At the harmonic transition-state theory on rev-vdW-DF2 level, Al(CH3)3* + MoF6* → Al(CH3)3F* + MoF5* on Mo(321) (remark: this method missed its lab check on barriers; a bond is so stretched that an adsorbate may be little more than its pieces; only an estimate, as no saddle converged; a reactant or product has no intact minimum) shows a log10 of the site-normalized backward rate constant in s⁻¹ at unit coverages, 300 °C of -2.3.
At the harmonic transition-state theory on RPBE//rev-vdW-DF2 level, the decomposition of adsorbed Ti(CH3CH(CH2)CH3)Br3 to adsorbed TiBr3 and CH3CH(CH2)CH3 on the aluminum-terminated (110) surface of γ-TiAl (remark: may include the slab's own magnetism) shows a log10 of the site-normalized backward rate constant in s⁻¹ at unit coverages, 300 °C of 7.0.
At the harmonic transition-state theory on rev-vdW-DF2 level, the reaction TiCl4* + SiI3* → TiCl3* + SiClI3* on Si-terminated C49-TiSi2(021) (axes a < c < b) (remark: this method missed its lab check on barriers; the surface itself rearranges; close to its periodic image, so may depend on the cell's size; DFT didn't follow the whole path) shows a log10 of the site-normalized backward rate constant in s⁻¹ at unit coverages, 300 °C of 12.5.
At the harmonic transition-state theory on RPBE//rev-vdW-DF2 level, the reaction NH3* + F* → NH2* + HF* on Rh(211) shows a log10 of the site-normalized backward rate constant in s⁻¹ at unit coverages, 300 °C of 8.7.
At the harmonic transition-state theory on RPBE//rev-vdW-DF2 level, BCl2* dissociation to BCl* + Cl* on B/Ru(0001) with 23.6 B atoms/nm² (A = 1.02 nm²) (remark: the surface itself rearranges; the layer has a lower arrangement that the search missed; the barrier may be too high, as the path starts above the reactants' lowest state; the layer rearranges into a lower form than its reference; the search may have missed a lower arrangement of the layer) shows a log10 of the site-normalized backward rate constant in s⁻¹ at unit coverages, 300 °C of -0.2.
According to harmonic transition-state theory on rev-vdW-DF2, cleavage of bromine from surface-bound MoO2Br, with MoO2 and Br both staying adsorbed, on tetragonal MoSi2(112) terminated by silicon (remark: this method missed its lab check on barriers) has a log10 of the site-normalized backward rate constant in s⁻¹ at unit coverages, 300 °C of 8.9.
At the harmonic transition-state theory on r²SCAN+rVV10//rev-vdW-DF2 level, the decomposition of surface-bound SiH3F to surface-bound SiH2F and hydrogen adatom on Ir(211) (remark: the same calculation in rev-vdW-DF2 missed its lab check on barriers; a pose with a barely broken bond is lower; it probably has a faster way to split; no saddle was found on the path) shows a log10 of the site-normalized backward rate constant in s⁻¹ at unit coverages, 300 °C of -4.6.
According to harmonic transition-state theory on optB88-vdW//rev-vdW-DF2, TaCl* + H* → Ta* + HCl* on the aluminum-terminated (110) surface of Al3Ta (remark: the same calculation in rev-vdW-DF2 missed its lab check on barriers) has a log10 of the site-normalized backward rate constant in s⁻¹ at unit coverages, 300 °C of 12.1.
At the harmonic transition-state theory on optB88-vdW//rev-vdW-DF2 level, MoO(NH3)Cl4* → MoOCl4* + NH3* on the Mo/N-terminated β-Mo2N(001) surface (remark: the same calculation in rev-vdW-DF2 missed its lab check on barriers; the program warned about an electronic state; only an estimate, as no saddle converged; further bonds break past the saddle) shows a log10 of the site-normalized backward rate constant in s⁻¹ at unit coverages, 300 °C of -0.8.
At the harmonic transition-state theory on optB88-vdW//rev-vdW-DF2 level, the elementary step H2O* → OH* + H* on the Al termination of RuAl(100) at 20.5 nm⁻² O precoverage (A = 1.07 nm²) (remark: the same calculation in rev-vdW-DF2 missed its lab check on clean surfaces' barriers; the surface itself rearranges; an adsorbed state may be short-lived; the layer rearranges into a higher form than its reference, and a lower one may exist; the layer has a lower arrangement that the search missed; the barrier may be too high, as the path starts above the reactants' lowest state; may include a further rebuilding of the surface) shows a log10 of the site-normalized backward rate constant in s⁻¹ at unit coverages, 300 °C of -22.6.
According to harmonic transition-state theory on RPBE//rev-vdW-DF2, decomposition of adsorbed Al(C2H5)3 to adsorbed Al(C2H5)2 and adsorbed C2H5 on Al/Ir-terminated IrAl(110) (remark: it probably has a faster way to split; no saddle, as the path falls straight to the products) has a log10 of the site-normalized backward rate constant in s⁻¹ at unit coverages, 300 °C of 8.6 and a log10 of the reactive sticking coefficient at 300 °C of -1.6.
At the harmonic transition-state theory on r²SCAN+rVV10//rev-vdW-DF2 level, the reaction AlH(CH3)* → Al(CH3)* + H* on Al/Co-terminated CoAl(110) (remark: the same calculation in rev-vdW-DF2 missed its lab check on barriers; the slab's lower magnetic state isn't used) shows a log10 of the site-normalized backward rate constant in s⁻¹ at unit coverages, 300 °C of 12.1.
According to harmonic transition-state theory on optB88-vdW//rev-vdW-DF2, the reaction WOCl4* → WOCl3* + Cl* on W(110) (remark: the same calculation in rev-vdW-DF2 missed its lab check on barriers; it probably has a faster way to split; no saddle, as the path falls straight to the products) has a log10 of the site-normalized backward rate constant in s⁻¹ at unit coverages, 300 °C of 2.5 and a log10 of the reactive sticking coefficient at 300 °C of 0.0.
According to harmonic transition-state theory on rev-vdW-DF2, SiH3OC(CH3)(CHC(CH3)(O))* → acac* + SiH3* on Co/Si-terminated CoSi(100) (acac: acetylacetonate) (remark: this method missed its lab check on barriers; it probably has a faster way to split) has a log10 of the site-normalized backward rate constant in s⁻¹ at unit coverages, 300 °C of 4.0 and a log10 of the reactive sticking coefficient at 300 °C of 0.0.
At the harmonic transition-state theory on optB88-vdW//rev-vdW-DF2 level, cleavage of hydrogen from surface-bound CH2OH, with CHOH and H both staying adsorbed, on tetragonal WSi2(112) terminated by silicon (remark: the same calculation in rev-vdW-DF2 missed its lab check on barriers; the surface itself rearranges) shows a log10 of the site-normalized backward rate constant in s⁻¹ at unit coverages, 300 °C of 1.0.
According to harmonic transition-state theory on rev-vdW-DF2, the reaction CH3C* → CH3* + C* on Sc/Si-terminated ScSi(010) (axes c < a < b) (remark: this method missed its lab check on barriers; the program warned about an electronic state) has a log10 of the site-normalized backward rate constant in s⁻¹ at unit coverages, 300 °C of 3.0.